3-layer InSe slab with the stacking sequence AbbA BccB CaaC, sites lettered from the bottom, anions in capitals, in an applied vertical field D/ε0, positive upward, atoms held fixed by HSE06 on r2SCAN+rVV10 geometries (remark: not checked against measurements) => out-of-plane electronic sheet polarizability divided by ε_0 (slope of the potential step as a function of field) 21.45 Å
pair of In2S3 monolayers isostructural with α-In2Se3 and stacked fourfold side to fourfold side as AcBbA (lower) and BcCaB (upper), sites lettered from the bottom, anions in capitals, in an applied vertical field D/ε0, positive upward, atoms held fixed by rev-vdW-DF2 (remark: not checked against measurements) => out-of-plane electronic sheet polarizability divided by ε_0 (slope of the potential step as a function of field) 15.83 Å
a 3-layer stack of BN in Ab Ca Ab stacking, sites lettered from the bottom, anions in capitals, in an applied vertical field D/ε0, positive upward, atoms held fixed by r2SCAN+rVV10 (remark: not checked against measurements) => out-of-plane electronic sheet polarizability divided by ε_0 (slope of the potential step as a function of field) 6.17 Å
180°-twisted HfS2 bilayer with AbC AcB stacking, sites lettered from the bottom, anions in capitals, in an applied vertical field D/ε0, positive upward, atoms held fixed by rev-vdW-DF2 (remark: not checked against measurements) => out-of-plane electronic sheet polarizability divided by ε_0 (slope of the potential step as a function of field) 9.53 Å